| Compound | System | Method | Remark | Result |
|---|---|---|---|---|
| a Si dangling bond (backed by three O) with Al in place of the Si near the interface of SiO2 on the polar faces of 4H-SiC | 4.6 Å into the amorphous SiO2 from interface 1, the Si face, (0001), of 4H-SiC against SiO2 | DFT-HSE06 | one site in one model; a hybrid's energy for a metal is a doubtful reference; not checked against measurements | passivation reaction energy (negative if exothermic) exchanging atoms with fcc Al and Si (Fermi level at mid-gap of 4H-SiC) -1.28 eV |
| Si dangling bond (backed by three Si) with Al in place of the Si near the interface of SiO2 on Si0.75Ge0.25(001) strained to Si | Si0.75Ge0.25 side of interface 2, d = 0.8 Å | HISS | one site in one model; a hybrid's energy for a metal is a doubtful reference; not checked against measurements | passivation reaction energy (negative if exothermic) exchanging atoms with fcc Al and Si (Fermi level at mid-gap of Si0.75Ge0.25) -0.36 eV |